Calculated properties

formula, functional, remark, valence offset (film less substrate) [eV], conduction offset (film less substrate) [eV], experiment
R-3 CaSnO3(01-12) on F-43m InP(110), r²SCAN+rVV10 with HSE06 band edges, -, -2.34, 1.08, -
monoclinic Ba3P14(10-1)/hexagonal BaAgSb(10-12) junction, r²SCAN+rVV10 with HSE06 band edges, -, -2.15, -0.0653, -
P-4m2 AlInAs2(001) [zincblende (100)] on Fm-3m SrO(100), r²SCAN+rVV10 with HSE06 band edges, -, 2.36, -1.02, -
hexagonal CdSe(11-20)/tetragonal RbAlF4(001) junction, r²SCAN+rVV10 with HSE06 band edges, -, 1.99, -6.21, -
monoclinic YTaO4(010)/cubic Si(111) junction, r²SCAN+rVV10 with HSE06 band edges, -, -3.75, 0.768, -
P63/mmc BaAgP(11-20) on P63/mmc Li3As(10-10), r²SCAN+rVV10 with HSE06 band edges, -, 0.242, -0.105, -
cubic LaP(100)/TiO2(100) (P42/mnm) junction, r²SCAN+rVV10 with HSE06 band edges, -, 3.24, -0.0555, -
SiC(110) (F-43m)/zinc-blende AlSb(110) junction, r²SCAN+rVV10 with HSE06 band edges, -, -0.937, -0.268, -
cubic Ca3BiN(110)/tetragonal CuInSe2(110) junction, r²SCAN+rVV10 with HSE06 band edges, -, 0.852, 0.819, -
trigonal BaMg2As2(0001)/tetragonal Pr2O2Te(103) junction, r²SCAN+rVV10 with HSE06 band edges, 4f levels left out, 0.294, -0.379, -
P63mc GaN(11-20) on R-3c Ga2O3(01-12), r²SCAN+rVV10 with HSE06 band edges, -, 1.57, 0.135, "the interface of GaN with Ga2O3: valence band offset = 1.4 eV (GaN's edge is the higher, polycrystalline Ga2O3, by oxidation, XPS Kraut method), conduction band offset = 0.3 eV (Ga2O3's edge is the higher, electron-beam evaporated Ga2O3, XPS)"
"cubic GeTe(111)/monoclinic AlNbO4(001) junction, lattice match 2", r²SCAN+rVV10 with HSE06 band edges, -, 3.88, -0.956, -
R-3c TeO3(11-20) on P42/mnm MnO2(100), r²SCAN+rVV10 with HSE06 band edges, -, -1.53, -0.160, -
F-43m CdSe(100) on Fm-3m LiI(100), r²SCAN+rVV10 with HSE06 band edges, -, 0.637, -2.94, -
R-3c Ga2O3(10-11) on P213 OsSi(100), r²SCAN+rVV10 with HSE06 band edges, -, -3.53, 0.307, -
cubic BaTe(100)/monoclinic ScNbO4(010) junction, r²SCAN+rVV10 with HSE06 band edges, -, 3.15, 0.0563, -
rhombohedral Al2O3(0001)/cubic Na2S(111) junction, r²SCAN+rVV10 with HSE06 band edges, -, 0.186, 4.80, -
"cubic PbTe(111)/cubic InP(111)A junction, lattice match 3", r²SCAN+rVV10 with HSE06 band edges, -, 0.177, -0.820, -
"rhombohedral LiCoO2(10-14)/tetragonal BaTiO3(110) junction, lattice match 2", r²SCAN+rVV10 with HSE06 band edges, -, 1.24, 2.21, -
rhombohedral Fe2O3(10-11)/cubic YN(100) junction, r²SCAN+rVV10 with HSE06 band edges, -, -1.75, 0.627, -
cubic AlP(110)/cubic C(110) junction, r²SCAN+rVV10 with HSE06 band edges, -, -0.330, -3.37, -
tetragonal PdSe(001)/tetragonal Rb2HgO2(001) junction, r²SCAN+rVV10 with HSE06 band edges, -, 0.590, -1.90, -
zinc-blende AlSb(110)/orthorhombic Si2CN4(100) junction, r²SCAN+rVV10 with HSE06 band edges, -, 1.75, -2.47, -
F-43m DyNiSb(110) on I-42d CuGaS2(110), r²SCAN+rVV10 with HSE06 band edges, 4f levels left out, 0.896, -0.856, -
half-Heusler ZrCoBi(110)/monoclinic BaBiO3(111) junction, r²SCAN+rVV10 with HSE06 band edges, -, 0.0222, 0.730, -
Fm-3m LiCl(100) on P42/mcm AgTaF6(001), r²SCAN+rVV10 with HSE06 band edges, -, 0.566, 3.26, -
cubic AlAs(100)/orthorhombic Bi2O2S(110) junction, r²SCAN+rVV10 with HSE06 band edges, -, 1.31, 1.95, -
Ia-3 Gd2O3(110) on Fm-3m NaCl(110), r²SCAN+rVV10 with HSE06 band edges, 4f levels left out, 0.299, -0.995, -
cubic Cu3TaSe4(110)/tetragonal CsAgO(110) junction, r²SCAN+rVV10 with HSE06 band edges, -, 0.557, 0.218, -
R-3m AgScO2(0001) on I4122 CdAs2(110), r²SCAN+rVV10 with HSE06 band edges, -, -0.509, 2.10, -
Cmcm SnSe(010) on Cmce Ba2PdF6(100), r²SCAN+rVV10 with HSE06 band edges, -, 3.02, -0.517, -
orthorhombic RuAs2(010)/hexagonal BeO(10-10) junction, r²SCAN+rVV10 with HSE06 band edges, -, 2.61, -5.99, -